Crystal & Space group & Case & Method & Remark & Result \\
\hline
monoclinic Ag2Al5 & C2/m, #12 & - & EAM (force field) & without LO-TO splitting & highest-frequency Γ mode without LO–TO splitting 259 1/cm \\
monoclinic In4Sn & C2/m, #12 & (001) in-plane biaxial strain of -0.75% & r²SCAN & - & atomic volume 26.2 Å³ per atom \\
Mg2STe & R3m & +3% biaxial strain in the (0001) plane & AM05 & - & calculated electronic band gap 1.66 eV \\
SnSi3 & R3m & - & SCAN+rVV10 & doubtful: it includes the strain energy of another functional's geometry & formation energy per atom 0.16 eV per atom \\
orthorhombic SnPb4S2Se3 & Imm2, #44 & - & r²SCAN & - & maximum phonon frequency at Γ (simulation cell) 199.6 1/cm \\
orthorhombic W2IrNi & Pmm2, #25 & -3% [100] uniaxial strain & PET-OMat-S (machine-learned potential) & - & wavenumber of the lowest-lying optical phonon at the Brillouin zone centre (negative if imaginary) 86.76 1/cm \\
monoclinic Cs3RbAu2P2 & Pm, #6 & - & vdW-DF-cx & - & hole effective mass (harmonic mean over directions) 0.940 m₀ \\
rhombohedral Mo3Co3Al2 & R32, #155 & - & r²SCAN & - & N(E) within ~0.2 eV of EF 0.850 states/eV per atom \\